Simulation summary

bilayer of BiTeCl (Te-Bi-Cl from the bottom) on BiTeCl (Cl-Bi-Te from the bottom) sliding from AcB CaB to AcB AbC stacking, site letters run upward through the stack, cations lowercase and anions uppercase / LDA (remark: not checked against measurements) / shear DW energy (FK model) 0.626 eV/nm / tensile domain wall energy γ$_{DW}$ from the Frenkel-Kontorova model 1.028 eV/nm / tensile soliton width (Frenkel-Kontorova model) 3.85 nm